DFT results

Calculations on the reaction O-H* + SiH3(NiPr2) → O-SiH3* + HNiPr2 (first ligand exchange) on hydroxylated monoclinic-phase HfO$_2$(-111) slab with 2.3 on-top OH, 2.3 bridging OH and 2.3 H$_2$O per nm² (1.31 nm² surface cell) with r2SCAN+rVV10 yield a ZPE correction to the activation barrier, relative to the adsorbed state of -0.06 eV, a difference in zero-point energy between the transition state and the separated reactants of -0.04 eV, a zero-point vibrational contribution to ΔE$_{ads}$ in the pre-reaction state of 0.02 eV and a ΔZPE of reaction (separated reactants → separated products) of 0.06 eV.
With HSE06-D3(BJ)//r2SCAN+rVV10, we obtain for the etch step (*O)3SiF + HF(g) + NH3(g) → (*O)2SiF2 + *OH + NH3(g) (HF breaking the Si-O back bond, with NH3 as the proton's relay) on amorphous SiO$_2$ with a surface concentration of 1.4 free –OH sites/nm² (Si site with initial bond lengths Si-F 1.58 Å and Si-O 1.62, 1.64, 1.66 Å, breaking the 1.66 Å bond, 1.45 nm² cell) (remark: one patch of a glass that a learned potential made; one site of one small amorphous model; the surface is metastable, as it has a lower form) a theoretical thin-slab energy gap before the reaction step, taking surface states into account of 6.88 eV, a slab HOMO energy vs. vacuum before the reaction step of -8.99 eV and a pre-reaction lowest unoccupied energy level of the slab with respect to vacuum of -2.11 eV.
Calculations on an In atom (bonded to 6 O; 3.28 Å from the defect) at an O vacancy holding two H (charge +2; as one H on metal and a hydroxyl; the missing O was bonded to 3 Ga; nearest metals Ga at 2.0 Å, Ga at 2.1 Å, Ga at 2.3 Å, Ga at 2.8 Å and Ga at 3.1 Å) in amorphous In-Ga-O with In:Ga = 1:2 with HSE06 on r2SCAN geometries (remark: such values missed their lab check, which had only other elements; a learned potential made the glass) yield a ¹¹⁵In NMR quadrupolar coupling parameter C_Q of 268 MHz.
Calculations on the short-circuited Rh/o-Hf$_{0.5}$Zr$_{0.5}$O$_2$/Rh heterostructure (polar Pca2_1 phase, all layers (111)-oriented) (6 cation planes thick, ordered alloy, fcc Rh strained to fit the film, abrupt single-domain model, polarization counted from cubic fluorite, polarized from bottom to top, with one O vacancy just under cation plane 6 from the bottom (by its place in the cubic fluorite), on a site that is fourfold in the bulk, one per 45 Å², neutral cell, planes counted from the interface that the polarization points away from) with r2SCAN+rVV10 (remark: not checked against measurements) yield a defect-induced band shift in cation layer 1 with respect to the Fermi level of -0.06 eV, a defect-induced band shift in cation layer 2 with respect to the Fermi level of -0.12 eV, a defect-induced band shift in cation layer 3 with respect to the Fermi level of -0.21 eV, a defect-induced band shift in cation layer 4 with respect to the Fermi level of -0.27 eV, a defect-induced band shift in cation layer 5 with respect to the Fermi level of -0.42 eV and a defect-induced band shift in cation layer 6 with respect to the Fermi level of -0.03 eV.
With HSE, we obtain for the vacancy-Al pair (V$_{O}$–Al$_{Zr}$) in monoclinic O$_2$Zr in P2$_1$/c (charge 0, spin 1/2, on the O site with 3 Zr at a mean 2.09 Å, about C1 symmetry, nucleus: Zr with 6 O at 2.04 to 2.29 Å, 3.45 Å from the atom with the most spin) (remark: hardly checked against measurements for such a metal; the orbital term is left out, and may be large; the isotropic part lacks core polarization) a ⁹¹Zr anisotropic hyperfine coupling constant b (A∥ = a + 2b) of -11.2 MHz.
With optB86b-vdW on r2SCAN geometries, we obtain for dissolved Nb in ZrB2 in P6/mmm (rich limits set by the pure elements or spontaneous vacancies, ignoring other compounds) (remark: the same calculation in r2SCAN missed its lab check; may not be converged with the cell's size; this route is in doubt) an equilibrium activation energy for diffusion by the Zr vacancy mechanism, relative to its most stable site (Zr-rich limit) of 11.71 eV and a Q (V_Zr mechanism, equilibrium, B-rich, from the most stable site) of 8.55 eV.
Calculations on the vacancy-Zn pair (V$_{Ga}$–Zn$_{Ga}$) in ZB AsGa (net spin moment: 0 μB for charge -2, 1 μB for charge -3) with HISS (remark: the same atoms are lower as another defect; the spin is unsure; the pair isn't bound at some charges) yield a mass-weighted displacement ΔQ between charge states -2 and -3 of 10.70 amu^½ Å and a maximum atomic displacement between charge states -2 and -3 of 0.97 angstrom.
Calculations on vacancy-compensated Eu-doped Pca2₁ ZrO$_2$, Eu on 12.5% of cation sites and vacancies on 3.12% of O sites (stress-free, one Zr$_{28}$Eu$_4$O$_{62}$ SQS, monodomain, 1 = long axis, 3 = polarization direction with fluorite as the nonpolar reference) with r2SCAN+rVV10 (remark: not checked against measurements; a more distorted form of the stress-free polar phase is lower; functionals disagree widely) yield a piezoelectric coefficient d$_{33}$ of -2.5 pm/V and an effective piezoelectric coefficient d33,f of a clamped film along c of -2.91 pm/V.
Calculations on cyclo[CCCH$_2$CHCCHCHCH]* + O* → cyclo[CCCHCHCCHCHCH]* + OH* on Rh(100) with rev-vdW-DF2 yield a C-H separation at the saddle point for the dissociating bond of 1.41 angstrom, a d(H–O) at the transition state for the incipient bond of 1.21 angstrom, a magnitude of the TS imaginary frequency with the slab atoms held fixed of 1391 cm⁻¹, a total net Bader charge of the adsorbed species in the TS geometry of -1.10 e and a zero-point energy correction to the forward activation energy of -0.15 eV.
With r²SCAN, we obtain for Ge solute at the (20-21)[1-210] symmetrical tilt grain boundary in hcp Ru (solute on the Ru site 2.2 Å away from the interface plane, boundary area of 0.72 nm² per solute atom) (remark: this method missed its lab check) a segregation energy from substitutional solution in bulk ruthenium (negative when the solute is bound) of -0.26 eV.
With r2SCAN+rVV10 on r2SCAN geometries, we obtain for an excess Co atom in non-crystalline Zn$_2$SiO$_4$ (lowest-energy site per supercell, averaged over supercells) (remark: not checked against measurements; a learned potential made the glass) an E(+3/+2) - E$_{VBM}$ of 0.03 eV.
With r2SCAN on HSE06 geometries, we obtain for Cr on Ge's site in rutile GeO2 in P42/mnm (charge +1, spin 1/2, about D2h symmetry, nucleus: Ge with 6 O at 1.86 to 1.92 Å, 3.44 Å from the atom with the most spin, mean of 4 alike) a ⁷³Ge quadrupolar coupling constant of 15.1 MHz and an atomic spin population (Voronoi partitioning) of 0.001 electrons.
Calculations on GaP in F-43m (shear plane (111), shear direction [-1-12], remaining stresses zero) with r²SCAN yield a Cauchy shear stress at 21% shear strain of 11.6 GPa, a Cauchy shear stress at 24.5% shear strain of 13.0 GPa, a Cauchy shear stress at 28% shear strain of 14.0 GPa, a Cauchy shear stress at 30.2% shear strain of 14.1 GPa, a Cauchy shear stress at 31.5% shear strain of 14.1 GPa and a Cauchy shear stress at 33.2% shear strain of 13.8 GPa.
Calculations on a Zn atom (bonded to 5 O at 1.98 to 2.25 Å) in amorphous Ga-Zn-O with Ga:Zn = 1:2 (melt-quench model no. 6, without defects) with r²SCAN (remark: such values missed their lab check; a learned potential made the glass) yield a C_Q(⁶⁷Zn) of 11.1 MHz and an EFG asymmetry parameter η of 0.36.
Calculations on a coherent periodic TiO$_2$/ZrO$_2$ multilayer in the anatase structure with (100)-oriented layers (3/1 layers, no applied stress, P21/m structure, ideal anatase setting) with PBEsol on r2SCAN+rVV10 geometries (remark: not checked against measurements) yield an average Born effective charge of Ti along the a axis of 6.29 e, an average Born effective charge of Ti along the b axis of 6.30 e, a mean Ti Born charge Z* parallel to the c axis of 5.50 e, an average Born effective charge of Zr along the a axis of 6.02 e, an average Born effective charge of Zr along the b axis of 5.50 e and a mean Zr Born charge Z* parallel to the c axis of 5.45 e.
With r2SCAN+rVV10 on rescaled rev-vdW-DF2 geometries, we obtain for carbon ingress at the Si/Ti-terminated (210) face of TiSi (axes b < c < a, 1.0 C atoms/nm², from its most stable site up to 2.15 Å deep to that 2.15 to 4.3 Å deep) (remark: not checked against measurements; a host atom moved far off its site) an overall activation barrier E$_a$ (not ZPE-corrected) of 1.86 eV.
With RPBE at r2SCAN's lattice, we obtain for Al on Sc's site next to F on O's site in cubic Sc2O3 in Ia-3 (charge -1, C1 symmetry) a mean bond length d_Al–O from the defect Al to its 2 nearest O atoms (80-atom host supercell, 1×1×1 k-mesh) of 1.908 angstrom and a d(F–Al) at the defect (80-atom host supercell, 1 k-point) of 1.967 angstrom.
With RPBE//rev-vdW-DF2, we obtain for Al(CH$_3$)$_3$ on the Al-terminated (110) surface of Al$_3$Ta precovered with 8.6 Cl/nm² (surface cell area 1.4 nm²) (remark: the same calculation in rev-vdW-DF2 missed its lab check on clean surfaces; the surface itself rearranges; the layer rearranges into a lower form than its reference; the layer has a lower arrangement that the search missed; may include a further rebuilding of the surface) a binding energy to the surface (negative if bound) of 0.19 eV.
With r²SCAN, we obtain for Pt-doped Σ9 (221)[1-10] symmetric tilt grain boundary in bcc Mo (one solute per 0.89 nm² of GB, occupying the Mo site that is most compressed) (remark: this method missed its lab check) a segregation energy from substitutional solution in bulk molybdenum (negative when the solute is bound) of -1.69 eV.
With HSE, we obtain for substitutional Sr on the Ga site (Sr$_{Ga}$) in wurtzite GaN in P6$_3$mc (charge 0, spin 1/2, about Cs symmetry, nucleus: Ga with 4 N at 1.92 to 1.98 Å, 1.98 Å from the atom with the most spin) (remark: the isotropic part lacks core polarization) a ⁶⁹Ga isotropic hyperfine coupling of -71.4 MHz and an anisotropic part (A∥ − a$_{iso}$)/2 of the ⁶⁹Ga hyperfine interaction of -2.41 MHz.
Calculations on oxygen interstitial near the heterointerface of an amorphous HfO$_2$ film on amorphous SiO$_2$ (site in a-SiO$_2$ at 4.0 Å from interface no. 1, bound to 2 O in the +2 state and to 3 Hf in the -2 state) with r²SCAN (remark: one site in one model; the defect moves or rebonds away from this site; not converged with the cell's size; its depth differs with its charge; the same calculation in HSE06 missed its lab check) yield an effective correlation energy U_eff at charge state -1 of -0.40 eV.
Calculations on the surface reaction SiH$_4$* → SiH$_3$* + H* on silicon-terminated CoSi$_2$(111) precovered with 6.3 CH$_2$CHCH$_2$/nm² (surface cell area 1.12 nm²) with rev-vdW-DF2 (remark: not checked against measurements; the surface itself rearranges; the layer rearranges into a higher form than its reference, and a lower one may exist; the search may have missed a lower arrangement of the layer) yield a reaction energy at infinite separation of the adsorbed species of 0.41 eV.
Calculations on Ga on the As sublattice near the interface of an In$_{0.5}$Ga$_{0.5}$As film pseudomorphic to InP(001) (9.6 Å into In$_{0.5}$Ga$_{0.5}$As from interface no. 2, site having 2 Ga and 2 In atoms as bonding partners) with r²SCAN (remark: one site in one model; the same calculation in HSE06 missed its lab check) yield an effective correlation energy U_eff at charge state -1 of 0.33 eV.
With r2SCAN+rVV10, we obtain for the reaction NMe2* → NMe* + CH3* (ligand's decomposition on a metal; following HNMe2 → NMe2* + H) on bare Cu(111) (0.88 nm² cell) (remark: not checked against measurements) a reaction energy, E(products) − E(reactants) of 0.28 eV and an E$_{rxn}$ to the product, at the best site located of 0.22 eV.
With rev-vdW-DF2, we obtain for Al(CH3CH(CH2)CH3)2(Me-amd) adsorbed on Al-terminated NiAl(100) (Me-amd: N,N'-dimethylacetamidinate) (remark: some starts fell apart, so it may be short-lived) a d(Al–N) in the adsorbate of 2.07 angstrom and a longest intra-adsorbate C-N bond length of 1.55 angstrom.
With HSE, we obtain for the •Si≡O3 defect near the interface of SiO$_2$ on Si-strained Si$_{0.75}$Ge$_{0.25}$(110) (4.3 Å into the amorphous SiO2 from interface 2, total charge 0, reaction: Si-H + NH3 → Si-NH2 + H2) (remark: one path at one site in one model; an end point may not be fully relaxed; may include a change elsewhere in the stack; the path dips below its start; the path dips below its end; the reactants have a lower arrangement; not checked against measurements) a ΔE = E$_{final}$ − E$_{initial}$ of -0.58 eV.
With r2SCAN+rVV10, we obtain for the reaction Hf-O + NH3 → Hf-NH2 + H-O of one molecule with one Hf-O bond in amorphous HfAl2O5 (at one 2.12 Å bond picked as typical, with the attacked Hf bonded to 6 O, and the leaving O to 2 Al and 1 Hf at angles of 117° and 132° to the bond, at the transition state) (remark: a learned potential made the glass; other bonds change too; the attacked bond doesn't fully break) a net atomic charge on the attacked Hf (Bader) of 2.66 e, an AIM charge on the departing oxygen atom of -1.41 e, a Bader charge on the N atom of the molecule of -1.56 e and a q$_{Bader}$(transferred H) of 0.62 e.
With HSE, we obtain for a Pd substitutional (Pd$_{C}$) in cubic diamond (C) (charge +1, spin 1/2, about C3v symmetry, nucleus: C with 4 C at 1.52 to 1.55 Å, 5.44 Å from the atom with the most spin, mean of 3 alike) a smallest-magnitude principal value of the ¹³C hyperfine tensor of 6.05 MHz, a ¹³C hyperfine tensor eigenvalue with the second-largest absolute value of 6.18 MHz, a largest-magnitude principal value of the ¹³C hyperfine tensor of 9.11 MHz and a part of the ¹³C hyperfine constant a$_{iso}$ due to core-electron spin polarization of -0.82 MHz.
With LDA, we obtain for antipolar orthorhombic (Pbca) Hf0.5Zr0.5O2 (clamped to the polar phase's (011) plane at 0% biaxial strain, in its own lowest orientation, one quasi-random Hf16Zr16O64 cell) (remark: not checked against measurements) a short lattice constant of the pseudocubic cell of 4.971 angstrom, a b$_{pc}$ (a$_{pc}$ ≤ b$_{pc}$ ≤ c$_{pc}$) of 5.019 angstrom and a longest pseudocubic lattice parameter of 5.198 angstrom.
With PBE0-D3(BJ)/SMD//B3LYP-D4, we obtain for the aqueous cleavage of the Si-Ge bond of SiH(GeH3)2-GeH3 (a cluster model of SiGe) by OH⁻ with N(CH3)4⁺ (3 further explicit waters, etchant at 1 mol/L, its parts already together, associative path) (remark: this method missed its lab check; the change with temperature is unreliable; ωB97M-V's barriers for Ge and SiGe are far above those from measured etch rates) a base-10 logarithm of the per-bond Eyring rate in s⁻¹ at 80 °C and a pre-associated etchant concentration of 1 mol L⁻¹ of 3.5.
With r2SCAN+rVV10 with HSE06 band edges, we obtain for Zn at an interstitial site (Zn$_{i}$) in Al$_4$AsSb$_3$ in P-43m (ordered phase of the alloy) (remark: a lower state may be missing; such peaks were too low in GaN) a vertical emission energy for radiative hole capture by the 0 state of 0.72 eV.
With LAK on r2SCAN geometries, we obtain for a Zn atom (bonded to 4 O; 3.87 Å from the defect) at interstitial H (charge -1; as a hydroxyl; nearest metals Ga at 2.4 Å, Zn at 2.7 Å, Ga at 2.8 Å, Ga at 3.0 Å and Ga at 3.0 Å) in amorphous Ga-Zn oxide (Ga:Zn = 2:1) (remark: such values missed their lab check; a learned potential made the glass; metals trap two of the electrons) a C_Q(⁶⁷Zn) of 21.8 MHz.